{"compound": "CdTe (F-43m) at a substitutional Cu doping level of 4.5×10²⁰ cm⁻³ (Cd-site dopant fraction x = 3.12%)", "system": "ordered neutral dopants, r2SCAN+rVV10 lattice parameters of the pristine host, spin-orbit coupling neglected", "method": "TASK on r²SCAN geometries", "remark": "the same calculation in HSE06 missed its lab check", "Moss–Burstein shift from rigid-band doping of the pure host to the same hole concentration [eV]": 0.241, "conductivity effective mass of the undoped host with the same number of holes in the rigid-band model [m0]": 0.619, "rigid-band unscreened plasma energy of the pristine host at equal hole density [eV]": 1.00}
{"compound": "clean anatase-TiO2(101) slab", "system": "Ga atom (bonded to 3 C, and to O of the surface) of intact adsorbed GaEt3, adsorbed at an areal density of 0.86/nm²", "method": "r²SCAN on r²SCAN+rVV10 geometries", "ground-state QTAIM charge of Ga [e]": 1.31, "Ga Bader charge (core-hole state, incl. hole charge) [e]": 1.58, "change in adsorbate Bader electron population from the ground state to the core-hole state (overestimates electron transfer)": 0.18}
{"compound": "amorphous In-Ga-Zn oxide (In:Ga:Zn = 1:4:1)", "system": "O atom (bonded to 2 Ga and 2 Zn; 3.79 Å from the defect) at an O vacancy holding two H (charge +2; as one H on metal and a hydroxyl; the missing O was bonded to 3 Ga and 1 Zn; nearest metals Ga at 1.8 Å, Ga at 2.0 Å, Ga at 2.4 Å, Zn at 2.7 Å and Ga at 3.5 Å)", "method": "DFT-r2SCAN", "remark": "such values missed their lab check; a learned potential made the glass", "nuclear quadrupole coupling constant C_Q of ¹⁷O [MHz]": -2.25, "electric field gradient asymmetry parameter": 0.77}
{"compound": "silicon (Si)", "system": "titanium interstitial (Ti_i), charge 0, spin 1, about C3v symmetry, nucleus: Ti with 10 Si at 2.43 to 2.78 Å, part of the defect and with the most spin", "method": "r²SCAN on HSE06 geometries", "remark": "transition-metal guests' couplings missed their lab check; the ground state is unsure; the orbital term is left out, and may be large; in a test radical the isotropic part was over 25% off the all-electron value", "A_dip(⁴⁷Ti) (A∥ = A_iso + 2A_dip) [MHz]": 1.68}
{"compound": "a shorted capacitor of polar (Pca21) Hf0.5Zr0.5O2 (001) between O-ended IrO2(100) electrodes", "system": "8 cation planes thick, ordered alloy, rutile IrO2 strained to fit the film, abrupt single-domain model, polarization counted from cubic fluorite, with 1/2 O added for each outermost cation at its top interface, polarized toward the top interface, reached by spontaneous reversal from the opposite polarity", "method": "RPBE on r²SCAN+rVV10 geometries", "remark": "not checked against measurements; the reference film became distorted at an interface; includes any change in the interface's reconstruction", "energy change from the stoichiometric interface (relative to O2 at 0 K, uncorrected, with the stoichiometric capacitor polarized the opposite way) [eV per O added]": 0.18}
{"compound": "gaseous GaCl2(NiPr2)", "system": "name: dichloro(diisopropylamido)gallium", "method": "ωB97M-V//ωB97X-D3(BJ)", "IP_vert [eV]": 8.43}
{"compound": "Cu(iPr-amd) adsorbed on Al-terminated θ-CuAl2(001) precovered with 16.4 H per nm²", "system": "1.83 nm² cell, iPr-amd: N,N'-diisopropylacetamidinate", "method": "rev-vdW-DF2", "remark": "the surface itself rearranges; the layer rearranges into a higher form than its reference, and a lower one may exist; may include a further rebuilding of the surface", "net charge of the adsorbed species by Bader analysis [e]": -0.56, "Δφ on adsorption [eV]": -0.90, "ω_max of the adsorbate (harmonic) [cm^-1]": 3137}
{"compound": "gallium nitride (GaN)", "system": "complex of silicon replacing gallium and manganese replacing gallium (Si_Ga–Mn_Ga), lowest-energy configuration for each charge state", "method": "DFT-HSE06", "remark": "not checked against measurements", "lowest eigenvalue of the elastic dipole tensor in charge state +1, with the Fermi level at the VBM (positive for lattice expansion) [eV]": -9.7, "intermediate principal component of the defect elastic dipole in charge state +1, Fermi energy at the valence-band maximum, positive for a defect that expands the host [eV]": -3.1, "largest elastic dipole eigenvalue at charge +1, Fermi energy at the valence-band maximum (positive if the lattice expands) [eV]": -1.1}
{"compound": "gaseous InF3(SMe2)", "system": "name: (dimethyl sulfide)trifluoroindium", "method": "binary-encounter-Bethe (BEB) theory on Hartree-Fock orbitals with an ωB97M-V threshold", "remark": "this method missed its lab check", "peak electron-impact total ionization cross section (TICS) [Å²]": 14.1}
{"compound": "B diffusion along the (10-13)[1-210] symmetric tilt grain boundary in hcp Ru", "method": "DFT-r2SCAN", "remark": "this method missed its lab check", "activation energy Q for diffusion parallel to [1-210], incl. any defect formation [eV]": 2.27, "activation energy Q for diffusion parallel to [30-3-2], incl. any defect formation [eV]": 3.46, "activation energy in the easiest direction minus the bulk value [eV]": 0.52, "lowest grain-boundary diffusion activation energy relative to bulk, including the segregation energy [eV]": -1.46}
{"compound": "germanium (Ge)", "system": "complex of a substitutional nitrogen impurity and a substitutional bismuth impurity (N_Ge–Bi_Ge), at the measured lattice, charge 0, atom: Bi with 3 Ge at 2.69 to 2.70 Å and 1 N at 3.00 Å, part of the defect", "method": "DFT-r2SCAN", "Bi Bader charge q (ground state) [e]": 0.18}
{"compound": "hydroxylated w-ZnO(0001) with a bridging OH coverage of 5.6 nm⁻²", "system": "surface O atom (bonded to H and Zn, and to Al of the adsorbate; 0.6 Å above the adsorbate-free surface's top heavy atom; one of 2 alike) beside intact adsorbed AlCl3, adsorbed at an areal density of 0.92/nm²", "method": "HSE06 ΔSCF on r²SCAN+rVV10 geometries", "remark": "its lab check passed, but had no case like this; the slab has an unscreened polarization field; partly dissociated, with a bond stretched by over 18%; the slab's own field lowers the top's lines by roughly 0.2 eV against the substrate's; at best metastable, as a reacted form is lower; a bond of the surface opens", "O 1s core-level binding energy (CLBE, from the surface's pre-adsorption vacuum level, aligned to one measured peak) [eV]": 535.28, "O 1s binding energy shift relative to the substrate peak [eV]": 2.16}
{"compound": "amorphous InGaZnO4 cooled from the melt at 270 K/ps", "system": "O atom (bonded to 1 In and 2 Ga; 3.00 Å from the defect) at interstitial H (charge +1; as a hydroxyl; nearest metals Ga at 2.4 Å, Zn at 2.5 Å, Ga at 3.2 Å, Ga at 3.3 Å and In at 3.4 Å)", "method": "LAK on r²SCAN geometries", "remark": "such values missed their lab check; a learned potential made the glass", "nuclear quadrupole coupling constant C_Q of ¹⁷O [MHz]": 5.23}
{"compound": "borophosphosilicate glass with three B and two P to 14 Si (modelled as Si28B6P4O75)", "system": "reaction B-O + H2S → B-SH + H-O of one molecule with one B-O bond, at one 1.37 Å bond picked for a low transition state, with the attacked B bonded to 3 O, and the leaving O to 1 B and 1 Si at an angle of 127° to the bond", "method": "r²SCAN on r²SCAN+rVV10 geometries", "remark": "not checked against measurements; the glass is a bond-switching model", "initial-state energy (molecule next to the bond) referenced to the free gas and the bare glass [eV]": 0.18}
{"compound": "dimolybdenum carbide (Mo2C)", "space_group": "#60", "system": "Nb solute, element-rich limits at μ_i = μ_i(pure element) or where a vacancy formation energy reaches zero, other compounds neglected", "method": "DFT-r2SCAN", "remark": "not checked against measurements", "equilibrium E_a for interstitial diffusion from the ground-state site, Mo-rich [eV]": 7.31, "equilibrium E_a for interstitial diffusion from the ground-state site, C-rich [eV]": 7.56}
{"compound": "solid Fe(C5H7O3)3 (C5H7O3 has SMILES COC(=O)C=C(C)[O-])", "system": "hypothetical molecular crystal built by substitution into the Al analogue's structure, P-1, 2 f.u. per primitive cell", "method": "rev-vdW-DF2", "remark": "this method missed its lab check on differences between like compounds; this functional's sublimation energies depend on the pseudopotentials", "magnitude of the static lattice energy (vibrations neglected) [kJ mol⁻¹]": 141.3, "latent heat of sublimation at 298 K [kJ mol⁻¹]": 136.7, "rigid-molecule static sublimation energy (in-crystal molecular geometry) [kJ mol⁻¹]": 148.5, "negative of the monomer deformation energy in the crystal (−E_def) [kJ mol⁻¹]": -7.1}
{"compound": "Sn-substituted γ-InSe (R3m, 2% Sn on the In site, 3.4×10²⁰ cm⁻³)", "system": "bulk layered crystal, periodic array of neutral dopants, site beside 3 Se and 1 In (in its layer's upper half, along z), at the undoped r2SCAN+rVV10 lattice, site symmetry m, no spin-orbit coupling", "method": "LAK on r²SCAN+rVV10 geometries", "remark": "not checked against measurements; another form is close in energy, and other methods may prefer it", "CB velocity ratio (doped/undoped, corrected for zone folding, at the E_F expected for 1 e⁻ per dopant)": 0.96, "spectral weight retained by the unfolded CB at the energy that one electron per dopant would fill it to [%]": 88, "Sn character of the conduction band at the Fermi level corresponding to one electron per dopant [%]": 3.4, "percentage contribution of the replaced atom to the undoped conduction band, at the level it would fill to if each dopant gave one electron [%]": 0.8}
{"compound": "tetragonal P4mm PbZr0.5Ti0.5O3(001) slab between two Ni-terminated NiAl(001) contacts held at the same potential", "system": "16 cation planes thick, ending in (Zr,Ti)O2 below and PbO above, ordered alloy, CsCl-type NiAl strained to fit the film, abrupt single-domain model, polarized away from the top interface", "method": "r²SCAN+rVV10", "remark": "not checked against measurements; carriers spilled into the film in r2SCAN+rVV10, so barriers and fields reflect a pinned band edge, not the interface", "OOP polarization at E = 0 for the atomic configuration at the center of the film [μC/cm2]": 68.8, "electric flux density D at mid-thickness of the film [μC/cm2]": 65.6}
{"compound": "CuAu-I ordered InGaAs2", "space_group": "#115", "system": "complex of sulfur replacing arsenic and beryllium replacing gallium (S_As–Be_Ga), alloy with ordered site occupancies, energetically preferred defect structure taken separately for each charge", "method": "DFT-r2SCAN", "remark": "not checked against measurements", "V_rel (q = 0) [Å3]": -17.4, "slope of the defect formation energy versus biaxial strain in the (001) plane (tensile positive) for charge state 0 [meV/%]": 72, "formation energy change per unit tensile strain under uniaxial stress along [100] (tetragonal axes), lowest value over orientations, q = 0 [meV/%]": 31, "max. dE_f/dε over orientations (uniaxial stress ∥ [100], tetragonal cell, tensile ε > 0, q = 0) [meV/%]": 40}
{"compound": "Tc-doped 2H-WSe2 (P63/mmc) with 4.17% of W sites substituted (6.7×10²⁰ cm⁻³)", "system": "bulk van der Waals crystal, ordered neutral dopants, lattice fixed at undoped-host r2SCAN+rVV10 values, mm2 (C2v) site, without spin-orbit coupling", "method": "LAK on r²SCAN+rVV10 geometries", "remark": "not checked against measurements; another form is close in energy, and other methods may prefer it", "mean energy of the lowest majority-spin Tc d level in the conduction band above the valence band edge [eV]": 1.41, "lower edge of the lowest majority-spin Tc d band in the conduction band relative to the VBM [eV]": 1.33, "top of the lowest spin-majority Tc d-derived band in the CB, measured from the VBM [eV]": 1.55, "filling fraction of the lowest majority-spin Tc d level resonant with the conduction band [%]": 0.0, "Tc contribution to the lowest Tc d level in the conduction band, majority-spin channel [%]": 29}
{"compound": "sinoite (disilicon dinitride oxide)", "system": "complex of phosphorus replacing silicon and fluorine replacing oxygen (P_Si–F_O), charge -1, spin 1/2, about C1 symmetry, nucleus: P with 3 N at 1.74 to 2.13 Å and 1 Si at 2.49 Å, part of the defect and with the most spin", "method": "DFT-HSE06", "remark": "this charge is never the stable one; the isotropic part lacks core polarization", "isotropic component of the phosphorus-31 hyperfine tensor [MHz]": 241, "b(³¹P) (A∥ = a + 2b) [MHz]": 183}
{"compound": "β-phase Si3N4(0001) with mixed surface termination, 6.0 NH2 plus 6.0 NH per nm²", "system": "etch step (*N)2TiF2 + HF(g) + H2O(g) → (*N)TiF3 + *NH + H2O(g) (HF breaking the Ti-N back bond, with H2O as the proton's relay; once the site has reacted with 1 HF; Ti in place of the reacting Si atom; the site also has a dative bond to *NH2), 1.50 nm² slab cell", "method": "transition-state theory on HSE06-D3(BJ)//r²SCAN+rVV10", "remark": "r2SCAN+rVV10 missed its lab check on barriers", "log10 of the first-order rate constant in s⁻¹ for reaction of the adsorbed reactant at 25 °C": -2.7, "log10 of the first-order rate constant in s⁻¹ for reaction of the adsorbed reactant at 250 °C": 3.4, "log10 of the first-order rate constant in s⁻¹ for reaction of the adsorbed reactant at 600 °C": 6.6}
{"compound": "Al(CH3)2Cl2* + ZrCl3* → Zr(CH3)Cl3* + Al(CH3)Cl2* on the Al-terminated (110) surface of D0₂₃ ZrAl3", "method": "rev-vdW-DF2", "remark": "the saddle is only one stage's, and another may be higher; DFT didn't follow the whole path", "transition-state Al–C bond length for the bond being broken [Å]": 3.38, "carbon-zirconium distance in the activated complex (bond being formed) [Å]": 2.48, "magnitude of the TS imaginary frequency with the slab atoms held fixed [cm^-1]": 26, "Bader charge on the adsorbate in the transition state (net) [e]": -1.58, "zero-point energy contribution to the forward activation barrier [eV]": -0.01}
{"compound": "vitreous In2O3", "system": "reaction In-O + NH3 → In-NH2 + H-O of one molecule with one In-O bond, lowest identified by screening such bonds", "method": "rev-vdW-DF2 on r²SCAN+rVV10 geometries", "remark": "barely checked against measurements; a learned potential made the glass; probably about 0.2 eV too low, to judge by coupled cluster on molecules; the search is unsure in glasses with a metal", "transition-state energy relative to the gas-phase molecule and pristine glass [eV]": 1.11}
{"compound": "amorphous Ga-Zn-O with Ga:Zn = 2:1", "system": "O atom (bonded to 2 Ga and 1 Zn; 2.81 Å from the defect) at interstitial H (charge -1; as H on metal; nearest metals Ga at 1.5 Å, Ga at 2.5 Å, Ga at 2.8 Å, Ga at 3.0 Å and Ga at 3.1 Å)", "method": "DFT-r2SCAN", "remark": "not checked against measurements; a learned potential made the glass; usually not the lowest form at this charge; without the cell's charged background, about 0.2 eV higher per unit of positive charge; with the core hole its sign may differ", "O 1s BE shift (initial state only) vs. mean O BE of the defect-free film [eV]": -0.25, "initial-state O 1s core-level shift (CLS) from the same atom's binding energy in the pristine structure [eV]": 0.02}
{"compound": "ordered Ga0.75Al0.25P", "space_group": "P-43m", "system": "Bi-on-Al substitution, atomically ordered alloy", "method": "DD-RSH-CAM", "ZPL energy for hole capture by the 0 charge state [eV]": 1.33, "reorganisation energy λ for hole capture by a centre of charge 0 [eV]": 0.15, "average phonon energy for hole capture in charge state 0 [meV]": 37, "lower bound on the Huang–Rhys factor S for hole capture in charge state 0": 3.9, "classical barrier for nonradiative hole capture in charge state 0 [eV]": 2.40, "PL peak position for radiative hole capture by the 0 charge state [eV]": 1.18}
{"compound": "AlN(10-10) with 1 ML OH atop surface Al and 1 ML H atop surface N (one per site)", "system": "band of the Al-O stretch of OH bonded to Al (mixed with the motion of the slab's own bonds; 2 modes per cell) at the reacting site after the step O-H* + SiMe3(NMe2) → O-SiMe3* + HNMe2, 0.9 nm² per periodic cell", "method": "DFT-PBEsol", "remark": "the product may have lower forms", "bond length averaged over the stretching bonds [Å]": 1.747}
{"compound": "clean (001)-oriented C54 TiSi2 surface", "system": "reacted W(CO)6 (split into C6O5W (on Si and Ti) and O (on Si and Ti)), adsorbed at an areal density of 0.64/nm²", "method": "r²SCAN on r²SCAN+rVV10 geometries", "remark": "the thin slab distorts; the surface is metastable, as it has a lower form; other products may be lower", "work function Φ of the adsorbate/substrate system [eV]": 4.35}
{"compound": "4H-SiC", "space_group": "P63mc", "system": "F on C's site next to Ge on Si's site, 4H polytype, charge 0, spin 1/2, on the hexagonal site of Si and the quasi-cubic site of C, about C1 symmetry, nucleus: Si with 4 C at 1.89 to 1.90 Å, 2.66 Å from the atom with the most spin", "method": "r²SCAN on HSE06 geometries", "remark": "the isotropic part lacks core polarization", "A_iso(²⁹Si) [MHz]": -15.1, "b(²⁹Si) (A∥ = a + 2b) [MHz]": -1.92}
{"compound": "Al(CH3)2Cl(ads) → Al(CH3)Cl(ads) + CH3(ads) on Al3Ta(110) (Al termination, F precoverage 15.1 nm⁻²)", "system": "slab cell with a surface area of 1.4 nm²", "method": "rev-vdW-DF2", "remark": "the layer has a lower arrangement that the search missed; the saddle has no imaginary mode on a rigid slab; the surface itself rearranges; counts from the reactant's rearranged layer; the search may have missed a lower arrangement of the layer; may include a further rebuilding of the surface", "transition-state Al–C bond length for the bond being broken [Å]": 2.28, "Bader charge on the adsorbate in the transition state (net) [e]": 0.17, "zero-point energy contribution to the forward activation barrier [eV]": 0.01}
{"compound": "amorphous Ga-Zn oxide (Ga:Zn = 1:1)", "system": "Zn atom (bonded to 4 O; 3.60 Å from the defect) at interstitial H (charge -1; as a hydroxyl; nearest metals Zn at 2.4 Å, Ga at 2.5 Å, Ga at 2.6 Å, Zn at 2.6 Å and Ga at 2.9 Å)", "method": "DFT-r2SCAN", "remark": "not checked against measurements; a learned potential made the glass; metals trap two of the electrons; without the cell's charged background, about 0.2 eV higher per unit of positive charge; with the core hole its sign may differ", "Zn 1s BE shift (initial state only) vs. mean Zn BE of the defect-free film [eV]": -0.05, "initial-state Zn 1s core-level shift (CLS) from the same atom's binding energy in the pristine structure [eV]": -0.10}
{"compound": "clean GaAs (110)", "system": "reaction As4(g) → As4* (adsorption of a growth species), in-plane supercell area 1.35 nm²", "method": "ωB97M-V//r²SCAN+rVV10", "remark": "not checked against measurements", "adsorption energy E_ads (negative if bound) [eV]": -0.75}